orthorhombic ordered Cd0.5Zn0.5S in Pmc21 by HSE06 => calculated least direct gap 2.66 eV
AlSbF6 in R-3 by HSE06 => calculated least direct gap 6.03 eV
rhombohedral Mn3WO6 in R3 by r²SCAN+U => calculated least direct gap 2.23 eV
beta-TeO3 by HSE06 => calculated least direct gap 3.11 eV
tetragonal BaAg2GeS4 in I-42m by HSE06 => calculated least direct gap 2.17 eV
trigonal NaCrVF6 in P312 by r²SCAN+U => calculated least direct gap 1.39 eV
orthorhombic KNaAu2O4 in Amm2 by HSE06 => calculated least direct gap 3.04 eV
B3C2N3 in Imm2 by r²SCANh => calculated least direct gap 2.40 eV, density 2.19 g/cm³